Calculated properties

| Compound | System | Theory | Remark | Result |
|---|---|---|---|---|
| the reaction Ti(CH3CH(CH3)O)2N* → Ti(CH3CH(CH3)O)2* + N* on N/Ti-terminated TiN(100) | - | rev-vdW-DF2 | this method puts whole depositions too far uphill | energy change of the surface reaction, each species adsorbed on its own 2.52 eV |
| amorphous Ga-Zn oxide (Ga:Zn = 1:5) | Zn atom (neighbours O at 1.92, 1.96 and 1.98 Å; nearest metal Zn at 2.64 Å; 2.08 Å from the defect) at an O vacancy (charge +1; the missing O was bonded to 4 Zn; nearest metals Zn at 1.7 Å, Zn at 1.9 Å, Zn at 2.1 Å, Zn at 2.5 Å and Zn at 3.4 Å) | HSE06 on r²SCAN geometries | not checked against measurements; a learned potential made the glass; the isotropic part lacks core polarization; this form is never the stable one in HSE06 | isotropic ⁶⁷Zn hyperfine coupling constant 138 MHz; ⁶⁷Zn hyperfine tensor eigenvalue closest to zero 127 MHz; intermediate-magnitude principal value of the ⁶⁷Zn hyperfine tensor 130 MHz; principal ⁶⁷Zn HFCC (largest in magnitude) 156 MHz |
| reaction Al(CH3CH(CH2)CH3)3* → Al(CH3CH(CH2)CH3)2* + CH3CH(CH2)CH3* on Al-terminated θ-CuAl2(001) precovered with 2.7 CH3CH(CH2)CH3 per nm² | periodic surface cell of 1.83 square nanometres | r²SCAN+rVV10//rev-vdW-DF2 | the same calculation in rev-vdW-DF2 missed its lab check on clean surfaces' barriers; the layer rearranges into a higher form than its reference, and a lower one may exist; it may split as it lands; the search may have missed a lower arrangement of the layer; no saddle, as the path falls straight to the products | maximum energy along the proposed reaction path, relative to the adsorbed reactant 0.38 eV |
| hydroxylated m-HfO2(-111) with 2.3 terminal and 2.3 bridging OH groups per nm² | band of the Hf-Cl stretch of Cl bonded to Hf (mixed with the skeletal bend at Hf bonded to three Cl and three O; skeletal bend at Hf bonded to Cl and six O; one mode per cell) at the reacting site before the step O-H* + O-HfCl3* → (O)2HfCl2* + HCl (earlier: HfCl4 binds at O-H and loses Cl as HCl), slab model with a cell area of 1.3 nm² | DFT-PBEsol | - | avg. bond length (stretching bonds) 2.345 Å |